Calculated properties

| crystal | case | method | remark | result |
|---|---|---|---|---|
| bare Ru(0001) slab | F atom (in F5Mo; bonded to Mo) of the adsorbed product of the step MoF6 → MoF5* + F*, adsorbate coverage of 0.99 per nm² | r²SCAN+rVV10 | the product may have lower forms | d_F-Mo 1.84 angstrom; Δz above the uppermost heavy atom of the adsorbate-free surface 3.4 angstrom |
| Si$_{3}$H$_{8}$_ads → SiH$_{3}$SiHSiH$_{3}$_ads + H_ads on silicon-terminated tetragonal MoSi$_{2}$(112) | - | rev-vdW-DF2 | - | breaking Si-H bond distance at the TS 1.67 angstrom; modulus of the imaginary harmonic frequency of the transition structure on a rigid slab 193 cm⁻¹; total net Bader charge of the adsorbed species in the TS geometry -0.18 e; change in forward activation energy on including zero-point energy -0.06 eV |
| gas-phase reaction SnEt4 → SnHEt3 + C2H4 | - | ωB97M(2)//PBE0-D3(BJ) | not checked against measurements | one-step enthalpic barrier at 298 K 319.4 kJ/mol |
| 2H-stacked WSe$_{2}$ (P63/mmc) in which niobium substitutes for 2% of the tungsten atoms (impurity density 3.2×10²⁰ cm⁻³) | bulk layered material, ordered neutral dopants, lattice constants fixed at pristine r2SCAN+rVV10 values, SOC neglected | TASK on r²SCAN+rVV10 geometries | not checked against measurements; the sampled k-points may miss some valleys | depth of the Fermi level below the VBM 0.186 eV; depth of the Fermi level below the CBM 1.551 eV |